{"formula": "CuH4P2O6", "sg": "No. 14", "xc": "r²SCAN", "largest sphere-integrated spin magnetic moment [μ_B]": 0.73, "energy change from the most favourable altermagnetic order to the most favourable competing order [meV per magnetic atom]": -3.1}
{"formula": "PuYSr2O6", "sg": "No. 14", "xc": "r²SCAN+U", "largest sphere-integrated spin magnetic moment [μ_B]": 2.77, "energy change from the most favourable altermagnetic order to the most favourable competing order [meV per magnetic atom]": -1.2}
{"formula": "ZnCo4Hf5", "sg": "No. 123", "xc": "r²SCAN", "largest sphere-integrated spin magnetic moment [μ_B]": 1.49}
{"formula": "BaSr2NbO5", "sg": "Immm", "xc": "r²SCAN", "largest sphere-integrated spin magnetic moment [μ_B]": 0.35}
{"formula": "Mn4La2Sr2O11", "sg": "No. 139", "xc": "r²SCAN+U", "largest sphere-integrated spin magnetic moment [μ_B]": 3.26}
{"formula": "Sc4ZrAl2", "sg": "R-3m", "xc": "r²SCAN", "largest sphere-integrated spin magnetic moment [μ_B]": 0.23}
{"formula": "Fe2HPO3F2", "sg": "No. 62", "xc": "r²SCAN+U", "largest sphere-integrated spin magnetic moment [μ_B]": 3.48, "mean spin-splitting energy over the uppermost 1 eV of the occupied bands [eV]": 0.001, "mean spin-splitting energy over the first 1 eV of the unoccupied bands [eV]": 0.008, "energy change from the most favourable altermagnetic order to the most favourable competing order [meV per magnetic atom]": 0.1}
{"formula": "ZnMn2C", "sg": "No. 160", "xc": "r²SCAN", "largest sphere-integrated spin magnetic moment [μ_B]": 2.55}